O vacancy in the vicinity of the a-InGa₃Zn₂O₈/a-Al₂O₃ interface, 0.7 Å from interface 1 in a-Al₂O₃, coordinated by 3 Al
functional: HISS
remark: one site in one model; one charge is only metastable; the same calculation in HSE06 missed its lab check
defect level (+1/0) above EV of a-InGa₃Zn₂O₈: 4.08 eV

V_Ga + 2H complex near the amorphous HfO₂/amorphous InGa₃Zn₂O₈ interface, 3.0 angstroms inside the InGa₃Zn₂O₈ (amorphous) from interface 1
functional: DFT (r2SCAN)
remark: one site in one model; the glass itself may hold the carrier; the passivant doesn't stay bonded at the defect; includes a wider rearrangement of the stack; an unsure charge correction; the same calculation in HSE06 missed its lab check
defect level (+2/-1) above EV of a-InGa₃Zn₂O₈: 0.94 eV